| compound | space group | system | functional | result |
|---|---|---|---|---|
| La₃InO (lanthanum indium oxide) | #166 | silicon on the indium site (SiIn), 1 in 7 | r2SCAN | substitution energy 0.59 eV |
| LiBi intermetallic | #123 | - | vdW-DF-C09 | density of states within about 0.2 eV of the Fermi level 0.330 states/eV per atom; mean Fermi velocity 13.52 10⁵ m/s |